According to one-shot HSE06 on r²SCAN+rVV10 orbitals and geometries, a free-standing (010) film of 6 cation layers cut from monoclinic (P21/c) ZrO2 (1×2 cell, bare) (remark: not checked against measurements; the k-mesh can miss a band edge) has a bulk-referenced electron affinity (average of the two surfaces) of 3.50 eV.

At the r²SCAN+rVV10 level, a free-standing (100) film of 3 cation layers cut from body-centred tetragonal (P42/mnm) ZnO (Miller indices referred to a 5.5 × 5.5 × 3.3 Å cell, clean surface) (remark: not checked against measurements; the k-mesh can miss a band edge) shows a bulk-referenced electron affinity (average of the two surfaces) of 4.83 eV.

According to one-shot HSE06 on r²SCAN+rVV10 orbitals and geometries, a free-standing Hf0.5Zr0.5O2 slab (parent phase: monoclinic P21/c, orientation: (-111), cation layers: 5) (alternating Hf and Zr planes, 3 HCl adsorbed per 44 Å² cell on each surface) (remark: not checked against measurements; sensitive to the arrangement of H; the k-mesh can miss a band edge) has a bulk-referenced electron affinity (average of the two surfaces) of 4.03 eV.

According to one-shot HSE06 on r²SCAN+rVV10 orbitals and geometries, a vacuum-separated HfO2 (010) slab containing 6 cation planes and constructed from the non-centrosymmetric orthorhombic structure (space group Pca2_1) (polar axis ∥ c, 2 O removed and 2 NH put in instead at each surface of a 26 Å² cell) (remark: not checked against measurements; sensitive to the arrangement of H; the k-mesh can miss a band edge) has a bulk-referenced electron affinity (average of the two surfaces) of 0.45 eV.